Computed values

a learned potential, on slabs that it relaxed and DFT didn't predicts that orthorhombic Y2AlGe2 [Immm, orthorhombic] has an average surface energy of the equilibrium crystal shape from slabs relaxed with a machine-learned potential rather than DFT of 1.30 J/m^2, a Wulff area fraction of the main facet family from slabs relaxed with a machine-learning potential but not with DFT of 32 %, an equilibrium morphology flatness from MLFF-optimised slabs without DFT re-optimisation of 1.14, a Wulff shape elongation (MLIP-relaxed slabs, no DFT relaxation) of 1.19 and a Wulff shape sphericity (MLIP-relaxed slabs, no DFT relaxation) of 0.95.